Al2BaO6Zr (space group R-3) by revTPSS -> median of the optical transition energies 9.781 eV
CdHg2Se6Zn3 (space group Pmm2) by Hartree-Fock -> median of the optical transition energies 12.55 eV
Ba2MgSeO6 (space group Fm-3m) by DFT (LDA) -> median of the optical transition energies 8.966 eV
CMgZn (space group P42/mmc) by DFT-HSE06 -> median of the optical transition energies 5.062 eV, relative energy E_rel (reference: F-43m ordering) 67.52 meV atom⁻¹
Ga2S2SeTeZn (space group P1) by DFT-PBEsol -> median of the optical transition energies 4.785 eV
BrCsI6 (space group R-3m) by DFT-r2SCAN -> median of the optical transition energies 3.093 eV
K2NiF4-type Ba2O4Zr, +3% uniaxial strain along [001] by LAK -> median of the optical transition energies 8.611 eV, strain energy per atom 6.443 meV atom⁻¹, uniaxial stress (tension positive) 4.019 GPa
CHgN2 (space group P21/c) by rev-vdW-DF2 -> median of the optical transition energies 5.919 eV
PbAl2SnO6 (space group Amm2) by DFT-PBEsol -> median of the optical transition energies 6.234 eV
AgCaSb (space group Pnma) by MVS -> median of the optical transition energies 3.339 eV
Cl3Ge (space group R-3), at 4 GPa by rev-vdW-DF2 -> median of the optical transition energies 7.872 eV
AgO8S2Y (space group C2/m) by DFT-PBEsol -> median of the optical transition energies 10.32 eV
FeH6Mg2 (space group Fm-3m) by DFT-PBEsol -> median of the optical transition energies 6.546 eV
2H-CuO2Y, -3% biaxial strain in the (0001) plane by DFT-PBEsol -> median of the optical transition energies 6.207 eV, strain energy per atom 17.97 meV atom⁻¹, average in-plane stress (tensile positive) -6.392 GPa
CSe (space group Pnma), at 0.5 GPa by rev-vdW-DF2 -> median of the optical transition energies 3.881 eV
Sn3HfS3Se5 (space group P3m1), +2% biaxial strain in the (0001) plane by DFT (LDA) -> median of the optical transition energies 3.603 eV, strain energy per atom 7.568 meV atom⁻¹, average in-plane stress (tensile positive) 2.554 GPa